Simulation summary

At the PBEsol level, the band of the symmetric Mo-Cl stretch of Cl bonded to Mo (one mode per cell) at the reacting site before the step O-MoCl4* + BEt3 → O-MoEtCl3* + BEt2Cl (earlier: MoCl5 binds at O-H and loses Cl as HCl) on α-cristobalite SiO2(101) surface with 4.9 single silanol groups per nm² (1.6 nm² cell) (remark: not checked against measurements; less sure, as it couples to atoms that were held) shows an IR intensity per cell with the field normal to the surface of 21 km/mol.

At the PBEsol level, the band of the C-C stretch of CH3 bonded to C (mixed with the rock of CH3 bonded to C; the higher in wavenumber of 2 such; one mode per cell) at the reacting site after the step N-H* + Hf(NEtMe)4 → N-Hf(NEtMe)3* + HNEtMe on Si(100)-(2×1), with one NH2 and one H on each dimer, and every NH2 on the same side of the row (1.2 nm² cell) (remark: not checked against measurements; the product may have lower forms) shows an IR intensity per cell with the field normal to the surface of 1.7 km/mol.

At the PBEsol level, the band of the bend of OH bonded to two Hf (the 2nd highest in wavenumber of 5 such; one mode per cell) at the reacting site before the step O-H* + MoO2Cl2 → O-MoO2Cl* + HCl on amorphous HfO2 with 6.7 OH per nm² (1.2 nm² cell) (remark: not checked against measurements; one small patch, and a learned potential made the glass) shows an IR intensity per cell with the field normal to the surface of 21 km/mol.

According to PBEsol, the band of the rock of CH3 bonded to C (mixed with the twist of CH2 bonded to C and Si; one mode per cell) at the reacting site after the step N-H* + Si(nPr)(OMe)3 → N-Si(nPr)(OMe)2* + MeOH on (0001) face of beta-Si3N4 carrying 6.0 NH2 sites and 6.0 NH sites per nm² (1.5 nm² cell) (remark: not checked against measurements; the product may have lower forms) has an IR intensity per cell with the field normal to the surface of 2.1 km/mol.

At the rev-vdW-DF2 level, the band of the Ga-O stretch of OH bonded to Ga (one mode per cell) at the reacting site before the step O-SiH3* + H2O → O-SiH2(OH)* + H2 (earlier: SiH3(NiPr2) binds at O-H and loses NiPr2 as HNiPr2) on a-InGaZnO4 (6.9 OH/nm²) (1.2 nm² cell) (remark: not checked against measurements; one small patch, and a learned potential made the glass) shows an IR intensity per cell with the field normal to the surface of 9.8 km/mol.

According to r2SCAN+rVV10, the band of the in-plane vibration of H bonded to three Ru (the higher in wavenumber of 2 such; one mode per cell) at the reacting site after the step OMe* → H2C=O* + H* (earlier: OMe is adsorbed alone) on pristine Ru(0001) (1.0 nm² cell) (remark: not checked against measurements; the product may have lower forms) has an IR intensity per cell with the field normal to the surface of 0.2 km/mol.

At the rev-vdW-DF2 level, the band of the S-H stretch of weakly hydrogen-bonded SH2 bonded to Zn (one mode per cell) at the reacting site after the step S-H* + HfCl4 → S-HfCl3* + HCl on zinc-blende ZnS(110) with 1 ML of H2S (one per surface Zn), one-third dissociated into SH and H (1.2 nm² cell) (remark: not checked against measurements; the product may have lower forms) shows an IR intensity per cell with the field normal to the surface of 1.0 km/mol.

At the PBEsol level, the band of the bend of OH bonded to Al and Hf (the higher in wavenumber of 2 such; one mode per cell) at the reacting site after the step O-H* + HfCl4 → O-HfCl3* + HCl on hydroxylated α-Al2O3(1-102), with 4.1 terminal OH and 4.1 bridging OH per nm² (1.2 nm² cell) (remark: not checked against measurements; the product may have lower forms; rough, from few k-points) shows an IIR per cell (in-plane, x + y) of 360 km/mol.